Calculated properties

With r²SCAN+rVV10, we obtain for TaWSe3Te (P3m1) a N(E) within ~0.2 eV of EF of 0.492 states/eV per atom. With DFT-HSE06, we obtain for Mg4Sc4ZnAg (Cmmm) a N(E) within ~0.2 eV of EF of 0.543 states/eV per atom, a Voigt–Reuss–Hill shear modulus of 33.71 GPa, an E_Hill of 84.12 GPa, a Poisson's ratio νH in the Hill approximation of 0.248, a polycrystalline P-wave velocity of 5.421 km s⁻¹ and an isotropic aggregate VS of 3.139 km s⁻¹. Calculations on tetragonal YTaAs (I4/mmm) (+2.25% (001) biaxial strain, out-of-plane dimension fixed) with MS-B86bl yield a N(E) within ~0.2 eV of EF of 0.629 states/eV per atom, a total energy per atom referenced to zero strain of 18.08 meV atom⁻¹ and an average of the two in-plane principal stresses (tension taken as positive) of 6.067 GPa. Calculations on rhombohedral Ag4CaSb2 (R-3m) with DFT-HSE06 yield a N(E) within ~0.2 eV of EF of 0.101 states/eV per atom. With PBEsol+SOC, we obtain for monoclinic Fe2CoPd3 (P2/m) a N(E) within ~0.2 eV of EF of 0.959 states/eV per atom, a maximum local spin moment of 2.989 μ_B and a magnitude of the largest atomic orbital magnetic moment of 0.113 μ_B. Calculations on CrSnO2 (P63/mmc) (+1.5% biaxial strain in the (11-20) plane) with HISS yield a N(E) within ~0.2 eV of EF of 0.079 states/eV per atom, a spin polarization near EF of -1.55 %, a maximum local spin moment of 2.667 μ_B, a total energy per atom referenced to zero strain of 5.673 meV atom⁻¹ and an average of the two in-plane principal stresses (tension taken as positive) of 5.026 GPa. Calculations on orthorhombic tungsten monoboride (-1.2% strain applied along the [010] axis) with DFT (LDA) yield a N(E) within ~0.2 eV of EF of 0.394 states/eV per atom and a mean carrier speed at the Fermi energy of 6.694 10⁵ m/s. Calculations on orthorhombic W2TaMo3 (Cmm2) (with the lattice vectors of Ti2TaMo3) with DFT (LDA) yield a N(E) within ~0.2 eV of EF of 0.493 states/eV per atom. Calculations on gamma-Nb4N3 with DFT-PBEsol yield a N(E) within ~0.2 eV of EF of 0.400 states/eV per atom. Calculations on tetragonal Ti2Pt (I4/mmm) with rMS-RPBEl yield a N(E) within ~0.2 eV of EF of 0.554 states/eV per atom and a mean carrier speed at the Fermi energy of 5.084 10⁵ m/s. Calculations on hexagonal lutetium monoxide (P63/mmc) (with the lattice vectors of ScO) with DFT-PBEsol yield a N(E) within ~0.2 eV of EF of 0.254 states/eV per atom, an orientationally averaged unscreened plasma frequency of 5.314 eV, an ωp (basal plane) of 3.583 eV, an intraband plasma frequency ωp (E ∥ c) of 7.684 eV, a bulk resistivity × MFP, directional mean of 12.49 10⁻¹⁶ Ω m² and an in-plane ρλ product of 28.08 10⁻¹⁶ Ω m². Calculations on γ-titanium aluminide (strained +3.6% in shear between [001] and [110]) with DFT-PBEsol yield a N(E) within ~0.2 eV of EF of 0.926 states/eV per atom, a mean carrier speed at the Fermi energy of 3.615 10⁵ m/s, a total energy per atom referenced to zero strain of 7.715 meV atom⁻¹ and a τ_shear of 4.345 GPa.